crystal & system & method & remark & result \\
\hline
amorphous SiO2 with 2.1 OSiMe3 and 2.1 OH per nm² & - & r²SCAN ΔSCF on r²SCAN+rVV10 geometries & its lab check passed, but had no case like this; one small patch, and a learned potential made the glass; the surface is metastable, as it has a lower form & core-level Si 2p3/2 binding energy (interior line, about 7 Å deep, from the vacuum level, calibrated to one measured line) 108.38 eV; core-level O 1s binding energy (interior line, about 7 Å deep, from the vacuum level, calibrated to one measured line) 537.58 eV \\
H-terminated Si(100)-(2×1) (one H per dimer atom) & surface Si atom (bonded to H and 2 Si, and to C of the adsorbate; 0.1 Å above the adsorbate-free surface's top heavy atom; one of 2 alike) beside reacted CO (inserted into a surface Si-Si bond), surface coverage 0.85 nm⁻² & HSE06 ΔSCF on r²SCAN+rVV10 geometries & other products may be lower & core-level Si 2p3/2 binding energy (from the vacuum level of the adsorbate-free surface, calibrated to one measured line) 104.22 eV; core-level Si 2p3/2 binding-energy shift (relative to the substrate's own line) 0.31 eV \\